Within PET-MAD-S 1.6 (machine-learned potential), Ag2NaKSe2 (space group No. 164) is found to have a Voigt–Reuss–Hill shear modulus of 15.57 GPa, an aggregate Young's modulus Y (VRH) of 40.29 GPa, an elastic modulus C11 of 82.48 GPa, an elastic modulus C12 of 41.57 GPa, an elastic modulus C13 of 16.37 GPa and an elastic modulus C33 of 30.32 GPa.
Within DFT-PBEsol, AlAgSiO4 (space group No. 82) is found to have a Voigt–Reuss–Hill shear modulus of 31.61 GPa, an aggregate Young's modulus Y (VRH) of 84.55 GPa, an elastic modulus C11 of 128.6 GPa, an elastic modulus C12 of 54.22 GPa and an elastic modulus C13 of 74.57 GPa.